Calculated properties

r2SCAN+rVV10 gives a near-interface Si dangling bond with one Si–Si and two Si–O back bonds in a stack of SiO₂ on Si₀.₇₅Ge₀.₂₅(110) coherently strained to Si (1.4 Å into the amorphous SiO2 from interface 1, total charge 0, reaction: Si• + H2O → Si-OH + H) (remark: one path at one site in one model; the released atom ends up bonded, not free; an end point may not be fully relaxed; more than one step, with one saddle converged; not checked against measurements) a TS energy referenced to the separated reactants, neutral dangling bond and gas-phase H₂O of -0.10 eV.

HSE06 hybrid DFT predicts that a Si•(O₂Si) dangling bond near the Si(110)/SiO₂ boundary (1.4 Å into the amorphous SiO2 from interface 1, total charge 0, reaction: Si• + H2O → Si-OH + H) (remark: one path at one site in one model; the released atom ends up bonded, not free; an end point may not be fully relaxed; more than one step, with one saddle converged; not checked against measurements) has a TS energy referenced to the separated reactants, neutral dangling bond and gas-phase H₂O of 0.43 eV.